Calculations on C2H4 adsorbed on fluorinated anatase TiO2(101), with 5.2 terminal F and 5.2 bridging F per nm² (coverage 0.86 per nm², intact) with r2SCAN+rVV10 yield a shortest adsorbate-surface C(ads)···F(surf) contact (non-bonded) of 3.04 angstrom, a largest C-C bond length change upon adsorption of 0.001 angstrom and a maximum change in C–H bond length upon adsorption of 0.001 angstrom.